Computed values

1. polar orthorhombic (Pca21) HfO2 with Sr on 3.12% of the cation sites, compensating vacancies on 1.56% of the O sites and uncompensated vacancies on 1.56% of the O sites, stress-free, one quasi-random Hf31SrO62 cell, uniform polarization reversal with the polar and spacer layers swapping roles: r2SCAN+rVV10 (remark: not checked against measurements) energy of the reversed state relative to the start, with the dopants left in place 26.2 meV per formula unit, spontaneous polarization (half the charge switched along c) 50.1 μC/cm²
2. wurtzite AlN in P63mc, Mg on Al's site next to Ti on Al's site, charge +1, spin 1/2, about Cs symmetry, nucleus: Mg with 4 N at 1.98 to 2.21 Å, part of the defect, 2.21 Å from the atom with the most spin: PBEsol on HSE06 geometries quadrupole coupling eQVzz/h of ²⁵Mg 14.3 MHz, net spin on the atom (in its Voronoi cell) 0.021 electrons
3. 4H-SiC in P63mc, Be on C's site, 4H polytype, charge +2, on the C site with 4 Si at 1.89 Å: r²SCAN Bader charge of Si (one atom 1.9 Å from the defect's centre, the lower in value of 2 sorts there) 1.90 e, Bader charge of Si (mean over 2 atoms 1.9 Å from the defect's centre, the higher in value of 2 sorts there) 2.05 e, Bader charge of C (one atom 2.2 Å from the defect's centre) -2.78 e, Bader charge of C (mean over 2 atoms 2.4 Å from the defect's centre) -2.88 e, Bader charge of Si (one atom 2.8 Å from the defect's centre) 1.97 e, Bader charge of Si (mean over 2 atoms 2.9 Å from the defect's centre) 2.74 e
4. bare siloxane-terminated α-quartz SiO₂(0001), reaction WF6 → WF5* + F* (dissociative adsorption), lateral cell size 1.44 nm²: r2SCAN+rVV10 (remark: another bond may react more easily; may be largely strain; charges from the smooth valence density) total Bader charge of the atoms that came from the gas (with the products adsorbed) -0.36 e
5. the aqueous cleavage of the Ge-Ge bond of Ge(OH)3-GeH3 (a cluster model of germanium) by HF2⁻ with NH4⁺, 3 further explicit waters, etchant at 1 mol/L, its parts already together, associative path: ωB97M-V/C-PCM//B3LYP-D4 (remark: this method missed its lab check) Gibbs energy of the reactant complex relative to the separated reactants (25 °C) 32.4 kJ/mol, Gibbs energy of the first transition state relative to the separated reactants (Ge-F forms and H transfer, 25 °C) 47.2 kJ/mol, Gibbs energy of the first intermediate relative to the separated reactants (adduct, 25 °C) 23.9 kJ/mol, Gibbs energy of the second transition state relative to the separated reactants (Ge-Ge breaks, 25 °C) 137.3 kJ/mol, Gibbs energy of the second intermediate relative to the separated reactants (with the bond broken and a new group on the center, 25 °C) 133.5 kJ/mol, Gibbs energy of the third transition state relative to the separated reactants (H transfer, 25 °C) 139.4 kJ/mol
6. hydroxylated m-HfO₂(1̄11) slab with 2.3 singly coordinated and 2.3 bridge-bonded OH groups per nm² of surface, C atom (bonded to 3 H and C; one of 8 alike) of intact adsorbed Hf(OiPr)4, 0.57 nm⁻² coverage: HSE06 ΔSCF on r2SCAN+rVV10 geometries (remark: not checked against measurements) core-level C 1s binding-energy shift (relative to C bonded to 3 H and C in gaseous Hf(OiPr)4) -0.66 eV
7. parallel two-layer stack with ZrSe₂ (AbC) below and CdCl₂ (BcA) above, stacking listed bottom to top, anions in uppercase, layers strained to a common in-plane lattice constant: LDA (remark: not checked against measurements) energy relative to AbC AbC stacking 14.51 meV per unit cell, interlayer spacing between the facing atomic planes 2.987 Å, electrostatic potential step (vacuum above minus below) 32.1 mV, interlayer shear mode of rigid layers 12.5 cm-1, interlayer breathing mode of rigid layers 32.1 cm-1
8. bare SrO-terminated tetragonal SrTiO₃(001) after adsorption of 2.5 HCl per nm², A = 1.21 nm² per surface cell: r2SCAN+rVV10 mean Bader charge before the modification (surface O bonded to 1 H of the added atoms) -1.39 e, mean Bader charge after the modification (surface O bonded to 1 H of the added atoms) -1.39 e, mean length of the intact back bonds to Sr, Ti before the modification (surface O bonded to 1 H of the added atoms) 2.476 Å, mean length of the intact back bonds to Sr, Ti after the modification (surface O bonded to 1 H of the added atoms) 2.615 Å
9. bare wurtzite ZnO(10-10), ordered monolayer of the amine C10H6F17N (R-NH2 → RNH2*, R = 1H,1H,2H,2H-perfluorodecyl), 2.98 molecules per nm², 1 per cell: optB88-vdW on rev-vdW-DF2 geometries (remark: this kind of calculation missed its lab check; such changes were mostly too negative) change in work function on coating (the step in the vacuum level, with no band bending) -0.81 eV
10. α-alumina, C at the O position complexed with Zn at the Al position (CO–ZnAl), charge +2, spin 1/2, about C1 symmetry, nucleus: Al with 5 O at 1.84 to 1.99 Å and 1 C at 2.18 Å, 2.18 Å from the atom with the most spin: HSE06 (remark: the isotropic part lacks core polarization) principal ²⁷Al hyperfine value (smallest in size) 11.5 MHz, principal ²⁷Al hyperfine value (middle in size) 11.8 MHz, principal ²⁷Al hyperfine value (largest in size) 29.2 MHz
11. gas-phase dissociation Ti(OMe)4(NHMe2) → Ti(OMe)3(NHMe2) + OCH3: r2SCAN-D4//ωB97X-D3(BJ) (remark: not checked against measurements) bond dissociation energy at 0 K 4.03 eV
12. beta-gallium oxide, Ca at the Ga position complexed with Zr at the Ga position (CaGa–ZrGa), ground-state structure at each charge state q: DD-r2SCAN (remark: not checked against measurements) relaxation volume (charge 0) 21.0 Å³, slope of the formation energy with tensile biaxial strain in the (001) plane (charge 0) -375 meV/%, slope of the formation energy with tensile strain under uniaxial stress along [100] (charge 0) -81 meV/%
13. Ni(111) at a terrace loading of 1.2 I/nm², etch step *NiI + *I → NiI2(g) (the Ni is an adatom, and takes I from the terrace), A = 0.83 nm² per surface cell: rev-vdW-DF2//r2SCAN+rVV10 (remark: not checked against measurements; the open-shell product is less sure) overall barrier (largest rise from any state to a later one, desorption included) 4.08 eV
14. bare β-Si3N4(0001), etch step SF6(g) → F (on 1 Si) + SF5 (on 1 N and 1 Si) (SF6 breaking its S-F bond), 1.50 nm² cell: RPBE//r2SCAN+rVV10 (remark: not checked against measurements; the surface is metastable, as it has a lower form) adsorption energy before reaction (negative if bound) 0.14 eV, reaction energy (from the separated reactants to the product) -2.80 eV
15. GaAs(110) (clean surface), N atom (in NH2; bonded to 2 H, and to Ga of the surface) of the adsorbed product of the step NH3 → NH2* + H* (NH3 dissociates at a bond to H), 0.74 nm⁻² coverage: r2SCAN ΔSCF on r2SCAN+rVV10 geometries (remark: not checked against measurements; the product may have lower forms) core-level N 1s binding-energy shift (relative to N bonded to 3 H in gaseous NH3) -3.66 eV, initial-state part of the N 1s shift (relative to N bonded to 3 H in gaseous NH3) -0.19 eV, final-state (screening) part of the N 1s shift (relative to N bonded to 3 H in gaseous NH3) -3.47 eV
16. W_1 on Ag(100): PBEsol (remark: the same calculation in r2SCAN+rVV10 missed its lab check on barriers) hopping diffusion barrier in the easiest direction 0.803 eV, barrier for exchange with a surface atom 0.420 eV
17. IrO₂ (iridium oxide) in P4₂/mnm, tetragonal, rutile-type structure, shear on (110) along [001], other stresses relaxed: r²SCAN (remark: this method missed its lab check; in r2SCAN an instability sets in before the peak) ideal shear strength (first peak of the true stress) 32.3 GPa, ratio of the ideal strength to the shear modulus 0.275
18. clean (111) surface of platinum, C atom (bonded to 3 H and C) of intact adsorbed EtOH, 0.94 nm⁻² coverage: r2SCAN ΔSCF on r2SCAN+rVV10 geometries (remark: not checked against measurements) core-level C 1s binding-energy shift (relative to C bonded to 3 H and C in gaseous EtOH, after adding the adsorbate-free surface's work function) -0.89 eV, initial-state part of the C 1s shift (relative to C bonded to 3 H and C in gaseous EtOH, after adding the adsorbate-free surface's work function) 1.30 eV, final-state (screening) part of the C 1s shift (relative to C bonded to 3 H and C in gaseous EtOH, after adding the adsorbate-free surface's work function) -2.19 eV
19. 2-atom Mn nucleus on a Rh(111) substrate, lowest-energy flat-lying configuration: PBEsol shortest Mn-Mn distance within the cluster 2.75 Å, shortest distance to a surface Rh atom 2.44 Å, net Bader charge on the cluster 1.07 e, net Hirshfeld spin moment on the cluster 0.0 μB, adhesion energy against the free cluster frozen in this shape (positive if bound) 7.13 eV
20. interstitial N at the Σ5 (310)[001] symmetric tilt grain boundary in fcc Cu, 0 K tensile test normal to the GB at fixed cross section, one N solute per 0.20 nm² of GB, bicrystal model with 40 sites, 3.6 Å smallest width and 12 Å GB spacing, elongation relative to the clean bicrystal, tension positive: RPBE normal stress (at 14.25% strain) 9.4 GPa, normal stress (at 18% strain) 7.9 GPa, normal stress (at 21% strain) 7.1 GPa
21. OH-terminated m-ZrO₂(1̄11) (4.5 bridging OH nm⁻²), surface O atom (bonded to 3 Zr, and to Si of the adsorbate; 0.8 Å below the adsorbate-free surface's top heavy atom) beside intact adsorbed SiHCl3, 0.75 nm⁻² coverage: PBEsol ΔSCF on r2SCAN+rVV10 geometries (remark: its lab check passed, but had no case like this; at best metastable, as a reacted form is lower; a bond of the surface opens) core-level O 1s binding energy (from the vacuum level of the adsorbate-free surface, calibrated to one measured line) 535.40 eV, core-level O 1s binding-energy shift (relative to the substrate's own line) 0.57 eV
22. amorphous indium gallium zinc oxide with an atomic ratio of In:Ga:Zn = 5:1:6, O atom (bonded to 1 Ga and 2 Zn; 3.67 Å from the defect) at interstitial H (charge +1; as a hydroxyl; nearest metals Zn at 2.4 Å, Ga at 2.5 Å, In at 2.7 Å, In at 2.7 Å and In at 3.0 Å): LAK on r2SCAN geometries (remark: such values missed their lab check; a learned potential made the glass; includes a lasting rearrangement of the glass) quadrupole coupling C_Q of ¹⁷O 3.29 MHz
23. migration of Si atoms through the bulk iridium lattice: PBEsol (remark: the same calculation in r2SCAN missed its lab check) energy of the substitutional Si above the most stable state of Si there 0.00 eV, energy of the pair of substitutional Si and a vacancy on Ir sites above the most stable state of Si there 1.73 eV
24. amorphous indium gallium zinc oxide with an atomic ratio of In:Ga:Zn = 1:2:1, O atom (bonded to 3 Ga; 3.35 Å from the defect) at interstitial H (charge -1; as a hydroxyl; nearest metals Zn at 2.3 Å, Zn at 2.4 Å, Ga at 2.6 Å, Zn at 2.8 Å and Ga at 3.1 Å): HSE06 on r2SCAN geometries (remark: such values missed their lab check; a learned potential made the glass; metals trap two of the electrons, and in HSE06 such forms are almost never as stable as charge +1) quadrupole coupling C_Q of ¹⁷O 6.01 MHz
25. InAlP₂ (space group P-4m2) with 12.5% of the Al atoms replaced by Ge (1.4×10²¹ cm⁻³), non-SOC calculation, ordered alloy host at its undoped r2SCAN lattice constants, periodic neutral impurity array: HSE06 on r2SCAN geometries (remark: not checked against measurements) shift of the valence band edge on doping (aligned at the host's cores) -0.028 eV, spectral weight kept by the valence band edge 99 %, share of the valence band edge on Ge 0.8 %, spin splitting of the valence band edge (minority minus majority) 0.034 eV, shift of the conduction band edge on doping (aligned at the host's cores) -0.037 eV, spectral weight kept by the conduction band edge 99 %
26. O-decorated N vacancy close to the interface of Si₃N₄ on Si(001), 2.1 Å from interface 1 on the amorphous Si₃N₄ side: r²SCAN (remark: one site in one model; a lower state of another sort isn't counted; not checked against measurements) binding energy (positive if bound) relative to a free O atom (charge +1 before and after) 8.74 eV, binding energy (positive if bound) relative to a free O atom (Fermi level at the VBM of Si) 8.74 eV
27. single W adatom on Al(111) with both in-plane lattice constants reduced by 1.5%: r2SCAN+rVV10 (remark: the adatom is metastable, as it's lower once it enters or rearranges the surface) distance to the nearest Al atom (at its lowest site) 2.29 Å, height above the clean surface's outermost atom (at its lowest site) 1.47 Å, magnitude of its Hirshfeld spin moment (at its lowest site) 0.35 μB
28. Si₃H₈* → SiH₃SiHSiH₃* + H* on the Si-terminated tetragonal MoSi₂(112) surface with 2.4 (CH₃)₃CN/nm² preadsorbed, lateral cell area: 1.65 nm²: harmonic transition-state theory on optB88-vdW//rev-vdW-DF2 (remark: the same calculation in rev-vdW-DF2 missed its lab check on clean surfaces' barriers; the layer rearranges into a higher form than its reference, and a lower one may exist; the barrier may be too low, as DFT didn't follow the whole path) log10 of the backward rate constant in s⁻¹ (300 °C, per site at unit coverages) -1.2
29. Al₃Ru₂ in I4/mmm, tetragonal, P in an interstitial position (Pᵢ), PH₃ and H₂ partial pressures of 1 bar each, compound formation neglected: r²SCAN (remark: not checked against measurements) log10 of the solubility in P atoms per host atom (100 °C) -34.6, log10 of the solubility in P atoms per host atom (400 °C) -19.2, log10 of the solubility in P atoms per host atom (800 °C) -11.9
30. the gas-phase protolysis Ti(OH)I3 + H2O → Ti(OH)2I2 + HI: ωB97X-D3(BJ) (remark: a structure keeps a stray imaginary mode) activation entropy at 298 K and 1 bar (from separated reactants, singlet path) -143.6 J/(mol K), zero-point contribution to the activation enthalpy (from separated reactants, singlet path) -8.4 kJ/mol
31. reaction Sc(Me-amd)Cp2(g) + SiH3Cl(g) → ScSi(s) + 5/2 CpH(g) + 3/2 HCN(g) + 9/4 H2(g) + 1/4 N2(g) + HCl(g), Me-amd: N,N'-dimethylacetamidinate: ωB97M(2) with measured sublimation enthalpies and rev-vdW-DF2's formation energy of the solid (remark: the same calculation in ωB97M-V missed its lab check) reaction enthalpy at 298 K 5.92 eV
32. gas-phase dissociative ionization e⁻ + SiCl3(iPr-amd) → SiCl3 + iPr-amd⁺ (rearranged) + 2 e⁻, iPr-amd: N,N'-diisopropylacetamidinato: r2SCAN-D4//ωB97X-D3(BJ) (remark: not checked against measurements) thermochemical threshold energy at 0 K 9.58 eV